Calculated properties

We ran DFT-r2SCAN on the Cu_i defect in alpha-quartz silica (net spin 0 μB at charge +1 and 1 μB at charge 0) (remark: one charge is never the lowest (negative U)) and found that its mass-weighted displacement ΔQ between charge states +1 and 0 is 8.93 amu^½ Å and its max. atomic displacement, +1/0 is 0.93 Å. We ran HISS on the C_i defect in beta-silicon nitride in P63/m, No. 176 (net spin 1 μB at charge -1 and 0 μB at charge -2, in a metastable form at charge -1) and found that its mass-weighted displacement ΔQ between charge states -1 and -2 is 2.86 amu^½ Å and its max. atomic displacement, -1/-2 is 0.48 Å. We ran HISS on Ag on Hf's site in monoclinic HfO2 in P21/c (net spin 1 μB at charge 0 and 0 μB at charge -1) (remark: one charge is never the lowest (negative U)) and found that its mass-weighted displacement ΔQ between charge states 0 and -1 is 3.60 amu^½ Å and its max. atomic displacement, 0/-1 is 0.18 Å. When the Pd_Si defect in silicon (Si) (net spin 0 μB at charge +2 and 1 μB at charge +1) is calculated with DD-r2SCAN, the mass-weighted displacement ΔQ between charge states +2 and +1 is 2.09 amu^½ Å and the max. atomic displacement, +2/+1 is 0.13 Å. When the Sb_N defect in gallium nitride (GaN) (net spin 2 μB at charge +2 and 1 μB at charge +1) is calculated with DFT-HSE06 (remark: the spin is unsure), the mass-weighted displacement ΔQ between charge states +2 and +1 is 1.82 amu^½ Å and the max. atomic displacement, +2/+1 is 0.10 Å. When a vacancy of C in 4H-SiC in P63mc (on the quasi-cubic site of C, net spin 0 μB at charge +2 and 1 μB at charge +1) is calculated with DD-r2SCAN, the mass-weighted displacement ΔQ between charge states +2 and +1 is 1.61 amu^½ Å and the max. atomic displacement, +2/+1 is 0.17 Å. We ran DFT-r2SCAN on Va_In–Li_Zn in monoclinic IGZO (InGaZnO4) in P2/m, No. 10 (with its cations ordered, on the In site with 6 O neighbours at a mean 2.19 Å, net spin 2 μB at charge -2 and 1 μB at charge -3) (remark: one charge is never the lowest (negative U); the pair isn't bound at some charges) and found that its mass-weighted displacement ΔQ between charge states -2 and -3 is 1.37 amu^½ Å and its max. atomic displacement, -2/-3 is 0.08 Å.